First-principles data

1. PdSbF6 (Fm-3m), (001) surface, 12.5 Å film: r2SCAN meta-GGA average nearest-neighbor distance ⟨dNN⟩ 1.960 Å, extent of the slab's atomic coordinates along the surface normal 12.35 Å, minimum atomic pair distance r_min 1.870 Å
2. Co3V(111) (Pm-3m, cubic), film thickness 8.0 Å: DFT (PBEsol) (remark: doubtful) average nearest-neighbor distance ⟨dNN⟩ 2.364 Å, extent of the slab's atomic coordinates along the surface normal 6.003 Å, minimum atomic pair distance r_min 2.363 Å
3. W5Mo3 (R32), (10-10) surface, 8.2 Å film: r2SCAN meta-GGA average nearest-neighbor distance ⟨dNN⟩ 2.562 Å, extent of the slab's atomic coordinates along the surface normal 6.783 Å, minimum atomic pair distance r_min 2.468 Å
4. W8Nb2Ta(100) (C2/m, monoclinic), film thickness 7.8 Å: r2SCAN meta-GGA average nearest-neighbor distance ⟨dNN⟩ 2.697 Å, extent of the slab's atomic coordinates along the surface normal 6.868 Å, minimum atomic pair distance r_min 2.675 Å